First-principles data

Calculations on Pd₃AgCuIn in P3m1, No. 156 with LDA (VWN) yield a computed band gap of 0.00 eV.
With PET-MAD-S 1.6 (machine-learned potential), we obtain for La₂AsF₂Cl in P4mm, No. 99 (remark: without LO-TO splitting) a highest zone-center phonon of 288 cm-1.
Calculations on ScGa₂AlO₆ in R3, No. 146 with SevenNet-l3i5+D3(BJ) (machine-learned potential) yield a shear modulus (Hill average) of 89.51 GPa, a Young's modulus (Hill average) of 233.6 GPa, an elastic constant C11 of 354.9 GPa, an elastic constant C12 of 170.1 GPa, an elastic constant C13 of 117.2 GPa and an elastic constant C33 of 297.9 GPa.
Calculations on NaFeO₂ in C2/m, No. 12 (+2% biaxial strain in the (001) plane) with GGA-PBEsol yield a largest spin moment on one atom of 3.656 μB, an energy relative to the unstrained cell of 6.995 meV/atom and a mean in-plane stress, positive in tension of 5.442 GPa. In experiments on unstrained NaFeO2 (β, Pna21), the ordered moment is 4.2 μB (for Fe, 290 K).
With GGA-PBE, we obtain for HfVP in Pnma a computed gap between filled and empty bands at the mesh's k-points, which can be wider than the band gap (0 if under 0.1 eV) of 0.00 eV.
With GGA-PBE, we obtain for ordered Ga₀.₅Al₁.₅O₃ in R3̄, No. 148 (+2% uniaxial strain along [11-20]) a volume of 9.2 Å³/atom.
With LDA, we obtain for MgS in P6₃mc, No. 186 (+2.4% biaxial strain in the (0001) plane) a strain normal to the (0001) plane of -2.414 %.
Calculations on cubic perovskite AgMgF₃ with LDA yield a volume of 11.3 Å³/atom.
Calculations on SnPb₃Br₈ in P6̄m2, No. 187 with GLLB-SC yield a hole mass (harmonic mean over directions) of 2.079 m_e.
Calculations on Cu₃NbS₄ in P4̄3m, No. 215 (on the lattice of Cu3VS4) with GGA-PBE yield a hole mass (harmonic mean over directions) of 0.785 m_e.
Calculations on SnLa2TiO6 in R-3 with PBE+U (remark: doubtful) yield a hole mass (harmonic mean over directions) of 0.780 m_e.
With PET-OMAD-S+D3(BJ) (machine-learned potential), we obtain for ScInN2 in R-3m (+1% biaxial strain in the (10-10) plane) an energy relative to the unstrained cell of 2.756 meV/atom and a mean in-plane stress, positive in tension of 3.755 GPa.
Calculations on CsPbI2Br in P4/mmm (at 4 GPa) with HSE06@PBE yield a computed band gap of 0.84 eV.
With MACE-MPA-0 (machine-learned potential), we obtain for ordered Ge₀.₂Si₀.₈ in R3̄m, No. 166 an elastic constant C44 of 40.99 GPa.
With rVV10, we obtain for SnSi3C2Ge2 in P3m1 a formation energy of 0.21 eV/atom.
With rigid-ion Morse (force field), we obtain for Mg3ZnO4 in R-3m an energy relative to the P4/mmm structure of -1.00 meV/atom.
Calculations on ordered Mg₀.₂₅Zn₀.₇₅O in P3m1, No. 156 (+2% uniaxial strain along [0001]) with GGA-PBE yield an electron effective mass of 0.21 m_e.
With PET-OMat-S (machine-learned potential), we obtain for a two-dimensional (2D) nanosheet of Sb₂SeTe₂ (+2.4% biaxial strain in its plane) an energy relative to the unstrained cell of 7.830 meV/atom and a mean in-plane stress, positive in tension of 1.588 N/m.
Calculations on K₂NiO₂ in I4/mmm, No. 139 (-3% biaxial strain in the (001) plane) with r²SCAN yield a magnetic moment of 0.40 μB/atom.
With r²SCAN, we obtain for La2CoGaO6 in R-3 a largest spin moment on one atom of 0.000 μB.
Calculations on AlB₃N₄ in Pmm2, No. 25 (at 3 GPa) with LDA yield a volume of 9.3 Å³/atom.
Calculations on ordered Si₂.₅Ge₀.₅P₄ in Pm, No. 6 with GGA-PBE yield a volume of 21.3 Å³/atom.
Calculations on ErNbO₄ in I4̄m2, No. 119 (+2% biaxial strain in the (001) plane) with PBEsol+U yield a largest spin moment on one atom of 2.954 μB.
With SevenNet-l3i5 (machine-learned potential), we obtain for YSc₄Al₂N₇ in I4mm, No. 107 a lowest optical phonon at the zone centre (negative if imaginary) of -236.8 cm⁻¹.